DFT results

ionizing collision of an electron with a free MoBr₄ molecule producing MoBr₃ + Br⁺ + 2e by r²SCAN-D4//ωB97X-D3(BJ) (remark: not checked against measurements) -> minimum energy thermochemically required for the reaction at 0 K 14.94 eV
polar Pca2_1 Hf₀.₅Zr₀.₅O₂(111) slab between the (0001) faces of two ruthenium electrodes shorted together, 6 cation planes thick, ordered alloy, hcp Ru strained to fit the film, abrupt single-domain model, polarization counted from cubic fluorite, with 1/2 F added for each outermost cation at its top interface by RPBE on r²SCAN+rVV10 geometries (remark: not checked against measurements; such voltages were far off in lab checks, mostly with the wrong sign) -> built-in potential difference at zero D field (electron SBH, top minus bottom) -0.02 V
wurtzite AlN with 12.5% Zn and 4.17% Mo on the cation sublattice, stress-free, Al₄₀Zn₆Mo₂N₄₈ SQS supercell, one configuration by HSE (remark: this method missed its lab check) -> calculated energy band gap (counting any defect levels) 1.64 eV
monoclinic (P21/c) Hf0.5Zr0.5O2 with Co on 6.25% of the cation sites and compensating vacancies on 3.12% of the O sites, stress-free, one quasi-random Hf15Zr15Co2O62 cell by r²SCAN+rVV10 (remark: not checked against measurements) -> ε∞ (mean) 4.70
O dangling bond (backed by one Si) with added H near the interface of SiO2 on Si(001), 4.0 Å into the a-SiO₂ from interface 1 by r²SCAN (remark: one site in one model; a lower structure may be missing; the same calculation in HSE06 missed its lab check) -> hydrogen binding energy referenced to the free atom for a Fermi level at the silicon valence band edge (positive when bound) 4.30 eV, hydrogen binding energy referenced to the free atom for a Fermi level in the middle of the silicon band gap (positive when bound) 3.92 eV, energy required to remove H as a free atom with EF at the bottom of the Si conduction band 3.54 eV
gas-phase dissociative electron attachment e⁻ + ZnEt(NCO) → Zn(NCO)⁻ + C2H5 by PBE0-D3(BJ)//ωB97X-D3(BJ) (remark: not checked against measurements) -> minimum energy thermochemically required for the reaction at 0 K 0.78 eV
monoclinic gallium oxide, fluorine substitutional on oxygen neighboring a carbon substitutional on oxygen, charge 0, spin 1/2, on the O site with 3 Ga at a mean 1.91 Å and the O site with 3 Ga at a mean 1.87 Å, about C1 symmetry, nucleus: F with 2 Ga at 1.89 to 2.14 Å, part of the defect, 2.99 Å from the atom with the most spin by PBEsol on HSE06 geometries (remark: this charge is never the stable one) -> integrated spin magnetization in the atom's Voronoi volume 0.005 electrons
reaction Co(tmeda)Cl2* → Co(CH3N(CH2)CH2CH2N(CH3)CH3)Cl2* + H* on Al/Co-terminated CoAl(110), tmeda: tetramethylethylenediamine by r²SCAN+rVV10//rev-vdW-DF2 (remark: the same calculation in rev-vdW-DF2 missed its lab check; the energy of spin polarization is rev-vdW-DF2's; may be off by tenths of an eV, from the treatment of spin; may be too high, as its change with spin is borrowed; the slab's lower magnetic state isn't used) -> activation energy from the adsorbed reactant 0.40 eV